Calculated properties

| Compound | System | Functional | Remark | Peak total electron-impact ionization cross section [Å²] | Electron energy at the peak of the ionization cross section [eV] |
|---|---|---|---|---|---|
| gaseous RuMe(CO) | name: carbonyl(methyl)ruthenium | binary-encounter-Bethe (BEB) theory on G0W0 levels//ωB97X-D3(BJ) | not checked against measurements | 14.2 | 74 |